Relaxed structures from a DFT study of CH2CN adsorbed on Si-terminated NiSi2(111) precovered with 15.6 Si per nm²

They can include metastable forms and reference structures, such as a clean host or a free molecule. Learned potentials proposed many of the starting structures, and made any amorphous part.

A slab (C2H2NNi36Si90), relaxed in rev-vdW-DF2 with the first 54 atoms held:
131
Lattice="11.5344 0 0 -5.7672 9.9891 0 0 0 30" pbc="T T F"
Si 0 2.22 6
Si 3.845 2.22 6
Si 7.69 2.22 6
Si -1.922 5.55 6
Si 1.922 5.55 6
Si 5.767 5.55 6
Si -3.845 8.879 6
Si 0 8.879 6
Si 3.845 8.879 6
Ni 1.922 1.11 6.785
Ni 5.767 1.11 6.785
Ni 9.612 1.11 6.785
Ni 0 4.44 6.785
Ni 3.845 4.44 6.785
Ni 7.69 4.44 6.785
Ni -1.922 7.769 6.785
Ni 1.922 7.769 6.785
Ni 5.767 7.769 6.785
Si 0 0 7.57
Si 3.845 0 7.57
Si 7.69 0 7.57
Si -1.922 3.33 7.57
Si 1.922 3.33 7.57
Si 5.767 3.33 7.57
Si -3.845 6.659 7.57
Si 0 6.659 7.57
Si 3.845 6.659 7.57
Si 1.922 1.11 9.139
Si 5.767 1.11 9.139
Si 9.612 1.11 9.139
Si 0 4.44 9.139
Si 3.845 4.44 9.139
Si 7.69 4.44 9.139
Si -1.922 7.769 9.139
Si 1.922 7.769 9.139
Si 5.767 7.769 9.139
Ni 0 0 9.924
Ni 3.845 0 9.924
Ni 7.69 0 9.924
Ni -1.922 3.33 9.924
Ni 1.922 3.33 9.924
Ni 5.767 3.33 9.924
Ni -3.845 6.659 9.924
Ni 0 6.659 9.924
Ni 3.845 6.659 9.924
Si 0 2.22 10.709
Si 3.845 2.22 10.709
Si 7.69 2.22 10.709
Si -1.922 5.55 10.709
Si 1.922 5.55 10.709
Si 5.767 5.55 10.709
Si -3.845 8.879 10.709
Si 0 8.879 10.709
Si 3.845 8.879 10.709
Si -1.896 3.316 12.285
Si 1.949 3.315 12.287
Si 5.793 3.299 12.262
Si -3.813 6.641 12.283
Si 0.025 6.646 12.287
Si 3.861 6.64 12.279
Si -5.742 9.985 12.28
Si -1.883 9.983 12.263
Si 1.936 9.982 12.26
Ni 0.029 2.202 13.093
Ni 3.884 2.197 13.061
Ni 7.704 2.199 13.055
Ni -1.902 5.538 13.095
Ni 1.952 5.535 13.094
Ni 5.79 5.498 13.057
Ni -3.789 8.886 13.06
Ni 0.025 8.88 13.06
Ni 3.841 8.882 13.05
Si 5.79 7.756 13.659
Si 1.969 1.113 13.875
Si 5.798 1.095 13.895
Si 9.621 1.11 13.861
Si 0.026 4.425 13.893
Si 3.866 4.399 13.874
Si 7.721 4.4 13.867
Si -1.873 7.763 13.869
Si 1.927 7.762 13.863
Si 3.905 2.185 15.419
Si 7.721 2.189 15.408
Si 5.808 5.479 15.403
Si -3.762 8.88 15.407
Si 0.041 8.875 15.416
Si 3.851 8.876 15.395
Si 0.046 2.186 15.457
Si -1.888 5.531 15.458
Si 1.976 5.53 15.459
Ni 5.814 7.741 15.885
Ni 9.634 1.104 16.231
Ni 7.736 4.384 16.239
Ni -1.85 7.76 16.242
Ni 1.939 7.757 16.234
Ni 1.999 1.101 16.253
Ni 5.823 1.086 16.281
Ni 0.046 4.414 16.262
Ni 3.892 4.379 16.251
Si 3.983 6.687 16.771
Si 7.645 6.686 16.771
Si 5.813 9.856 16.763
Si -1.874 3.308 17.01
Si 1.962 3.307 17.02
Si 5.817 3.308 17.023
Si 0.043 6.63 17.011
Si -1.873 9.963 17.028
Si 1.978 9.961 17.015
Si 5.781 1.105 18.692
Si 2.021 1.151 18.705
Si 9.528 1.16 18.682
Si 3.853 4.318 18.699
Si 7.7 4.329 18.688
Si 0.004 4.432 18.683
Si -1.828 7.81 18.693
Si 1.828 7.814 18.683
Si 3.867 6.659 19.107
Si 7.669 6.666 19.109
Si 5.773 9.942 19.093
Si 3.898 0.009 19.692
Si 7.669 0.009 19.691
Si -1.908 3.322 19.698
Si 1.925 3.321 19.716
Si 5.783 3.278 19.707
Si 0.008 6.643 19.698
Si 5.76 7.755 19.98
C 5.825 7.801 21.915
H 5.846 6.771 22.307
H 4.922 8.3 22.301
C -4.52 8.522 22.309
N -3.544 9.116 22.529

A slab (C2H2NNi36Si90), relaxed in rev-vdW-DF2 with the first 54 atoms held:
131
Lattice="11.5344 0 0 -5.7672 9.9891 0 0 0 30" pbc="T T F"
Si 0 2.22 6
Si 3.845 2.22 6
Si 7.69 2.22 6
Si -1.922 5.55 6
Si 1.922 5.55 6
Si 5.767 5.55 6
Si -3.845 8.879 6
Si 0 8.879 6
Si 3.845 8.879 6
Ni 1.922 1.11 6.785
Ni 5.767 1.11 6.785
Ni 9.612 1.11 6.785
Ni 0 4.44 6.785
Ni 3.845 4.44 6.785
Ni 7.69 4.44 6.785
Ni -1.922 7.769 6.785
Ni 1.922 7.769 6.785
Ni 5.767 7.769 6.785
Si 0 0 7.57
Si 3.845 0 7.57
Si 7.69 0 7.57
Si -1.922 3.33 7.57
Si 1.922 3.33 7.57
Si 5.767 3.33 7.57
Si -3.845 6.659 7.57
Si 0 6.659 7.57
Si 3.845 6.659 7.57
Si 1.922 1.11 9.139
Si 5.767 1.11 9.139
Si 9.612 1.11 9.139
Si 0 4.44 9.139
Si 3.845 4.44 9.139
Si 7.69 4.44 9.139
Si -1.922 7.769 9.139
Si 1.922 7.769 9.139
Si 5.767 7.769 9.139
Ni 0 0 9.924
Ni 3.845 0 9.924
Ni 7.69 0 9.924
Ni -1.922 3.33 9.924
Ni 1.922 3.33 9.924
Ni 5.767 3.33 9.924
Ni -3.845 6.659 9.924
Ni 0 6.659 9.924
Ni 3.845 6.659 9.924
Si 0 2.22 10.709
Si 3.845 2.22 10.709
Si 7.69 2.22 10.709
Si -1.922 5.55 10.709
Si 1.922 5.55 10.709
Si 5.767 5.55 10.709
Si -3.845 8.879 10.709
Si 0 8.879 10.709
Si 3.845 8.879 10.709
Si 3.839 0.003 12.275
Si -1.888 3.31 12.285
Si 1.957 3.305 12.263
Si 5.798 3.318 12.282
Si -3.819 6.64 12.284
Si 0.015 6.643 12.28
Si 3.88 6.639 12.276
Si -5.729 9.971 12.264
Si 1.944 9.983 12.28
Ni 0.05 2.191 13.047
Ni -0.016 8.889 13.031
Ni 3.87 2.224 13.081
Ni 7.726 2.201 13.085
Ni -1.889 5.528 13.086
Ni 1.955 5.505 13.057
Ni 5.791 5.535 13.085
Ni -3.838 8.857 13.086
Ni 3.898 8.874 13.059
Si 1.934 7.762 13.658
Si 1.966 1.087 13.881
Si 5.786 1.112 13.864
Si 9.669 1.101 13.855
Si 0.036 4.395 13.854
Si 3.884 4.429 13.911
Si 7.715 4.424 13.887
Si 5.794 7.74 13.913
Si -1.915 7.753 13.864
Si 0.087 2.169 15.399
Si 3.89 2.237 15.44
Si 7.758 2.183 15.443
Si -1.858 5.511 15.444
Si 1.969 5.531 15.406
Si -3.841 8.836 15.445
Si 3.883 8.848 15.41
Si -0.046 8.906 15.374
Si 5.81 5.525 15.457
Ni 1.864 7.801 15.876
Ni 5.79 1.129 16.248
Ni 9.708 1.094 16.213
Ni 0.062 4.365 16.209
Ni -1.928 7.745 16.246
Ni 1.996 1.074 16.252
Ni 7.746 4.407 16.258
Ni 3.882 4.476 16.329
Ni 5.75 7.718 16.331
Si 0.083 6.653 16.798
Si 1.972 9.917 16.798
Si 3.684 6.749 16.921
Si -1.851 3.289 16.977
Si 1.991 3.29 16.985
Si 5.834 3.319 17.019
Si -3.805 6.61 17.017
Si -1.848 9.949 17
Si -5.695 9.953 16.987
Si 2.179 0.962 18.67
Si 5.964 0.952 18.665
Si 9.919 1.007 18.659
Si 0.24 4.221 18.651
Si 4.134 4.233 18.718
Si 7.93 4.294 18.679
Si 6.066 7.606 18.722
Si -1.695 7.676 18.66
Si 2.55 7.397 19.008
Si 0.355 6.517 19.2
Si 2.224 9.74 19.194
Si 2.188 3.146 19.637
Si -5.478 9.842 19.619
Si 6.075 3.108 19.689
Si -1.659 3.176 19.659
Si -3.509 6.498 19.675
Si -1.682 9.847 19.689
Si 4.421 6.303 19.856
C 4.791 6.14 21.746
H 5.812 5.755 21.9
H 4.08 5.426 22.193
C 4.638 7.455 22.327
N 4.496 8.548 22.7

A slab (Ni36Si90), relaxed in rev-vdW-DF2 with the first 54 atoms held:
126
Lattice="11.5344 0 0 -5.7672 9.9891 0 0 0 30" pbc="T T F"
Si 0 2.22 6
Si 3.845 2.22 6
Si 7.69 2.22 6
Si -1.922 5.55 6
Si 1.922 5.55 6
Si 5.767 5.55 6
Si -3.845 8.879 6
Si 0 8.879 6
Si 3.845 8.879 6
Ni 1.922 1.11 6.785
Ni 5.767 1.11 6.785
Ni 9.612 1.11 6.785
Ni 0 4.44 6.785
Ni 3.845 4.44 6.785
Ni 7.69 4.44 6.785
Ni -1.922 7.769 6.785
Ni 1.922 7.769 6.785
Ni 5.767 7.769 6.785
Si 0 0 7.57
Si 3.845 0 7.57
Si 7.69 0 7.57
Si -1.922 3.33 7.57
Si 1.922 3.33 7.57
Si 5.767 3.33 7.57
Si -3.845 6.659 7.57
Si 0 6.659 7.57
Si 3.845 6.659 7.57
Si 1.922 1.11 9.139
Si 5.767 1.11 9.139
Si 9.612 1.11 9.139
Si 0 4.44 9.139
Si 3.845 4.44 9.139
Si 7.69 4.44 9.139
Si -1.922 7.769 9.139
Si 1.922 7.769 9.139
Si 5.767 7.769 9.139
Ni 0 0 9.924
Ni 3.845 0 9.924
Ni 7.69 0 9.924
Ni -1.922 3.33 9.924
Ni 1.922 3.33 9.924
Ni 5.767 3.33 9.924
Ni -3.845 6.659 9.924
Ni 0 6.659 9.924
Ni 3.845 6.659 9.924
Si 0 2.22 10.709
Si 3.845 2.22 10.709
Si 7.69 2.22 10.709
Si -1.922 5.55 10.709
Si 1.922 5.55 10.709
Si 5.767 5.55 10.709
Si -3.845 8.879 10.709
Si 0 8.879 10.709
Si 3.845 8.879 10.709
Si -1.896 3.315 12.289
Si 1.95 3.314 12.289
Si 5.794 3.295 12.264
Si -3.81 6.64 12.277
Si 0.026 6.644 12.289
Si 3.858 6.639 12.275
Si -5.742 9.988 12.275
Si -1.879 9.984 12.264
Si 1.933 9.983 12.263
Ni 5.789 5.495 13.046
Ni -3.787 8.887 13.046
Ni 3.839 8.882 13.041
Ni 0.03 2.203 13.094
Ni 3.882 2.198 13.067
Ni 7.707 2.2 13.066
Ni -1.901 5.537 13.096
Ni 1.952 5.532 13.094
Ni 0.026 8.874 13.066
Si 5.791 7.756 13.642
Si 1.968 1.109 13.876
Si 5.797 1.092 13.899
Si 9.626 1.105 13.865
Si 0.027 4.424 13.894
Si 3.869 4.401 13.876
Si 7.719 4.403 13.869
Si -1.876 7.763 13.869
Si 1.933 7.76 13.865
Si 3.904 2.186 15.431
Si 7.725 2.187 15.429
Si 5.81 5.476 15.388
Si -3.76 8.879 15.388
Si 0.046 8.865 15.429
Si 3.854 8.874 15.382
Si 0.049 2.184 15.459
Si -1.885 5.528 15.46
Si 1.978 5.525 15.459
Ni 5.818 7.74 15.859
Ni 9.648 1.091 16.237
Ni 7.734 4.393 16.243
Ni 1.956 7.748 16.237
Ni -1.86 7.754 16.244
Ni 1.989 1.093 16.253
Ni 5.82 1.079 16.284
Ni 0.047 4.413 16.253
Ni 3.893 4.389 16.253
Si 4.001 6.692 16.772
Si 7.634 6.691 16.771
Si 5.817 9.837 16.772
Si -1.877 3.301 17.006
Si 1.968 3.303 17.018
Si 5.816 3.312 17.032
Si 0.047 6.634 17.006
Si -1.883 9.955 17.033
Si 1.986 9.952 17.026
Si 1.986 1.103 18.703
Si 5.802 1.089 18.689
Si 9.615 1.104 18.688
Si 0.031 4.421 18.679
Si 3.882 4.387 18.703
Si 7.715 4.394 18.692
Si -1.871 7.769 18.693
Si 1.928 7.768 18.688
Si 4.063 6.744 19.115
Si 7.531 6.75 19.114
Si 5.803 9.757 19.115
Si -1.896 3.306 19.633
Si 0.033 6.647 19.633
Si 1.94 9.978 19.648
Si 1.962 3.306 19.659
Si 5.806 3.281 19.66
Si -1.861 9.979 19.661
Si 5.795 7.752 20.452
